{"compound": "CH3CH(CH3)OH* on Cu(111)", "method": "r²SCAN+rVV10//rev-vdW-DF2", "remark": "the same calculation in rev-vdW-DF2 missed its lab check", "adsorption energy (negative if bound) [eV]": -0.72, "formation energy (against CH4(g), H2O(g) and H2(g)) [eV]": 1.65}
{"compound": "the reaction MoH2Cp2* + H* → MoHCp2* + H2* on Si-terminated hexagonal MoSi2(10-11)", "method": "optB88-vdW//rev-vdW-DF2", "remark": "this method puts whole depositions too far uphill; the surface itself rearranges", "reaction energy (each species adsorbed separately) [eV]": -0.10}